Calculated properties

| compound | space group | system | theory | remark | largest atomic magnetic moment [μB] | lowest atomic magnetic moment (negative if opposed to the largest) [μB] | net sum of the atomic magnetic moments (per 21-atom cell) [μB] |
|---|---|---|---|---|---|---|---|
| osmium monosilicide | Pm-3m, No. 221 | unsupported (100) film with a thickness of 3.09 nm, made, 21-layer slab, Si-terminated on both sides | DFT (r2SCAN) | magnetic here, unlike the bulk, perhaps spuriously; functionals differ widely on its moments; another spin state competes | 0.14 | -0.14 | 0.00 |